Formula, Space group, Case, Method, Result
SSeSn, P1, +0.5% (001) biaxial strain, PBE+D3(BJ), longest center-to-vertex distance in the Se coordination polyhedron 2.741 Å; lattice strain perpendicular to the (001) planes -0.506 %
GeSb₂SeTe₃, Imm2, pressure: 3 GPa, DFT-r2SCAN, longest center-to-vertex distance in the Se coordination polyhedron 2.437 Å; volume change -8.043 %
Cd₃SeTe₂, Imm2, +0.75% (010) biaxial strain, DFT-r2SCAN, longest center-to-vertex distance in the Se coordination polyhedron 2.707 Å; lattice strain perpendicular to the (010) planes -0.696 %
Cd₄S₄SeZn, Cm, "ε_[010] = -2.4%, uniaxial", DFT-PBEsol, longest center-to-vertex distance in the Se coordination polyhedron 2.611 Å; mean strain normal to the load axis 0.810 %
Sb₂Se₃ (antimony selenide), Pnma, "ε_[001] = -3%, uniaxial", PBE+D3(BJ), longest center-to-vertex distance in the Se coordination polyhedron 2.785 Å; mean strain normal to the load axis 1.019 %
IMnSbSe₂, C2/m, +4.5% (001) biaxial strain, DFT-PBE, longest center-to-vertex distance in the Se coordination polyhedron 2.940 Å; lattice strain perpendicular to the (001) planes -2.888 %
SSe₃Zn₄, Pmm2, pressure: 6 GPa, rev-vdW-DF2, longest center-to-vertex distance in the Se coordination polyhedron 2.566 Å; volume change -11.69 %
marcasite-type FeSe2, Pnnm, +1% biaxial strain in the (010) plane, DFT-PBE, longest center-to-vertex distance in the Se coordination polyhedron 2.615 Å; lattice strain perpendicular to the (010) planes -0.290 %